Crystal, Space group, Functional, Remark, Mixing energy relative to SrGa4 and SrMg4 in the I4/mmm structure [meV atom⁻¹]
Sr2Mg5Ga3, Amm2, GGA-PBEsol, doubtful: the cell and its end members may not have kept one structure, -91.32
Ga7 Mg1 Sr2, #21, HSE12s, doubtful: the cell and its end members may not have kept one structure, -41.33